r2SCAN run on Mn2N3Nb (space group Cc, #9) finished: current spin polarization along the optimal direction = 0.0 %, maximal altermagnetic spin-splitting energy = 0.00 eV, mean altermagnetic band splitting = 0.000 eV, energy gain of the most stable altermagnetic configuration over the lowest non-altermagnetic one = -3.3 meV per magnetic atom
r2SCAN+U+rVV10 run on CrF2 (space group P21/c) finished: crystal density = 4.06 g/cm³, energy above the convex hull of competing phases = 20 meV per atom [observed: CrF2 (monoclinic, P21/c): density = 3.79 g/cm³]
r2SCANh run on CoCrN2 (space group I-42d, #122) finished: formation energy per atom = -0.3 eV atom⁻¹
HSE06 run on AlNa3P2 (space group Ibam, #72) finished: theoretical smallest direct gap = 2.34 eV
HSE06 run on cubic I6PdRb2 finished: theoretical smallest direct gap = 0.58 eV
r2SCAN+U run on LiFeRuO4 (space group Imma) finished: energy above the convex hull of competing phases = 40 meV per atom
HSE06+D3 run on BiGaO3 (space group Pc, #7) finished: average volume per atom = 13 Å^3/atom
PBEsol+DMFT at 600 K, paramagnetic run on La2Mn2O3S2 (space group I4/mmm, #139), double counting: following, kelvin: 600 finished: paramagnetic bandgap Eg calculated with DMFT = 3.1 eV, maximum single-axis long-lived local moment of the paramagnetic phase from DMFT = 4.8 Bohr magnetons, largest DMFT instantaneous on-site magnetic moment (z component) = 4.78 Bohr magnetons